Computed values

the gas-phase reaction Ge(OiPr)4 → Ge(OiPr)3 + OiPr / r2SCAN-D4//PBE0-D3(BJ) (remark: not checked against measurements) / bond dissociation enthalpy, ΔH_298: 362.0 kJ/mol
the gas-phase reaction Ru(EtCp)2 + SiH(NH2)3 → RuH(EtCp) + Si(NH2)3(cyclo[C(CH2CH3)CHCHCHCH]), second reactant: a molecular model of a hydride on nitride; surface modeled: silicon nitride / r2SCAN-D4//ωB97X-D3(BJ) (remark: not checked against measurements; the saddle lies below the separated products; another of the model's groups binds in the highest saddle, which may lie too low) / activation enthalpy at 298 K relative to the separated reactants on the singlet surface: 201.4 kJ/mol